- Hf₃RhCu₂ (space group P4/mmm), (101) facet, thickness t = 9.2 Å: HSE12 density of states within about 0.2 eV of the Fermi energy 0.468 states/eV per atom
- YNiZn₃ (space group P2₁/m), (100) facet, thickness t = 12.1 Å: PBEsol density of states within about 0.2 eV of the Fermi energy 0.638 states/eV per atom
- Pd5In2Ge (space group Pbam), (100) surface, 14.0 Å film: PBEsol density of states within about 0.2 eV of the Fermi energy 0.383 states/eV per atom
- Mg₃Ga (space group Pm3̄m), (111) facet, thickness t = 12.4 Å: r²SCAN (remark: doubtful) density of states within about 0.2 eV of the Fermi energy 0.372 states/eV per atom
- Hf₃Pt₂PdZnIn₂ (space group Amm2), (010) facet, thickness t = 6.4 Å: HSE06 density of states within about 0.2 eV of the Fermi energy 0.848 states/eV per atom
- Fe11Si (space group Cmmm), (010) surface, 11.8 Å film: PBEsol density of states within about 0.2 eV of the Fermi energy 1.047 states/eV per atom, electron spin polarization in an energy window around E_F 0.03 %, largest local magnetic moment (spin contribution) 2.440 μ_B
- Zr6AlO (space group R-3), (11-20) surface, 8.4 Å film: HISS density of states within about 0.2 eV of the Fermi energy 0.738 states/eV per atom
- CaRh2GeP (space group I4mm): PBEsol density of states within about 0.2 eV of the Fermi energy 0.509 states/eV per atom, arithmetic mean of the Voigt and Reuss shear moduli 68.14 GPa, isotropic Young's modulus in the Voigt–Reuss–Hill (VRH) scheme 173.8 GPa, stiffness matrix element C11 218.6 GPa, stiffness matrix element C12 87.16 GPa, stiffness matrix element C13 92.31 GPa
- Ti₃Nb₂C₂N₃ (space group I4/mmm), (110) facet, thickness t = 8.6 Å: HSE12s density of states within about 0.2 eV of the Fermi energy 0.314 states/eV per atom
- Mo₂CoNi₂Si₄ (space group P3̄m1), (112̄0) facet, thickness t = 5.6 Å: r²SCAN density of states within about 0.2 eV of the Fermi energy 0.771 states/eV per atom
- IrSn₄, thin (100)-oriented layer, ≈13 Å thick, Sn → Ga substitution at the outermost Sn sites: r²SCAN (remark: doubtful) density of states within about 0.2 eV of the Fermi energy 0.518 states/eV per atom
- ZrNi₂In₅ (space group I4/mmm): PBEsol density of states within about 0.2 eV of the Fermi energy 0.368 states/eV per atom, arithmetic mean of the Voigt and Reuss shear moduli 49.94 GPa, isotropic Young's modulus in the Voigt–Reuss–Hill (VRH) scheme 128.9 GPa, stiffness matrix element C11 163.9 GPa, stiffness matrix element C12 66.09 GPa, stiffness matrix element C13 77.41 GPa
- Y₃Ni₂Si₂ (space group Immm): vdW-DF3-opt2 density of states within about 0.2 eV of the Fermi energy 0.782 states/eV per atom
- Y2GaTe (space group Cmcm): MS-PBEl density of states within about 0.2 eV of the Fermi energy 0.638 states/eV per atom
- WMo2Cr (space group P4mm), (110) surface, 4.3 Å film: PBEsol density of states within about 0.2 eV of the Fermi energy 1.157 states/eV per atom
- ε-Ti₂N (space group P4₂/mnm), (110) facet, thickness t = 13.9 Å: HSE06 density of states within about 0.2 eV of the Fermi energy 0.411 states/eV per atom
- ThPtAl (space group P6̄2m), (101̄0) facet, thickness t = 18.7 Å: PBEsol density of states within about 0.2 eV of the Fermi energy 0.583 states/eV per atom
- Fe₂IrAl₃ (space group P4/mmm), (110) facet, thickness t = 4.1 Å: HSE06 (remark: doubtful) density of states within about 0.2 eV of the Fermi energy 0.245 states/eV per atom
- TiSiGe (space group P2/c), (001) facet, thickness t = 8.4 Å: r²SCAN density of states within about 0.2 eV of the Fermi energy 0.607 states/eV per atom
- Sc₆Zn₅Si (space group Cmmm), (010) facet, thickness t = 21.0 Å: HSE06 density of states within about 0.2 eV of the Fermi energy 0.630 states/eV per atom
- Zr₂Ti₂C₃ (space group C2/m), (010) facet, thickness t = 8.1 Å: HSE06 density of states within about 0.2 eV of the Fermi energy 0.431 states/eV per atom
- SrMg₂SnSi (space group I4mm): LDA density of states within about 0.2 eV of the Fermi energy 0.356 states/eV per atom
- Sc2Ni3Si (space group P63/mmc), (10-10) surface, 8.6 Å film: r²SCAN+rVV10 density of states within about 0.2 eV of the Fermi energy 0.738 states/eV per atom
- Sc3Pt2In (space group P4/mmm), (101) surface, 12.6 Å film: SG4 density of states within about 0.2 eV of the Fermi energy 0.647 states/eV per atom
- Fe₂CoNi₃ (space group P3̄m1), (101̄0) facet, thickness t = 4.3 Å: HSE06 (remark: doubtful: the cells may be in different spin or electronic states, so their differences needn't come from the stated change) density of states within about 0.2 eV of the Fermi energy 0.296 states/eV per atom, electron spin polarization in an energy window around E_F -20.89 %, largest local magnetic moment (spin contribution) 3.276 μ_B
- Zr₂Co₂Sn (space group P4/mbm): HSEsol density of states within about 0.2 eV of the Fermi energy 0.335 states/eV per atom
- HfZrBiSb, thin (112̄0)-oriented layer, ~10 Å thick: HSE06 density of states within about 0.2 eV of the Fermi energy 0.484 states/eV per atom
- Sr2PdIn2Sn4 (space group I4/mmm): r²SCAN+D3(BJ)-ATM density of states within about 0.2 eV of the Fermi energy 0.512 states/eV per atom
- Nb₂MoTe₆ (space group C2/m), 2D sheet, 2-layer slab: GAM density of states within about 0.2 eV of the Fermi energy 0.383 states/eV per atom
- BaPdInSn₂, thin (100)-oriented layer, thickness ≈ 10 Å, indices referred to the ordered cell: HSE12s+SOC density of states within about 0.2 eV of the Fermi energy 0.454 states/eV per atom
- CoNi, (001) film, about 8 Å thick ({10-11} on the underlying hexagonal axes), with Ir for the outermost Co: HLE17 density of states within about 0.2 eV of the Fermi energy 1.171 states/eV per atom, electron spin polarization in an energy window around E_F -62.71 %, largest local magnetic moment (spin contribution) 1.898 μ_B
- Co3Ni8 (space group C2/m), (100) surface, 11.3 Å film: PBEsol density of states within about 0.2 eV of the Fermi energy 1.309 states/eV per atom, electron spin polarization in an energy window around E_F -71.50 %, largest local magnetic moment (spin contribution) 1.878 μ_B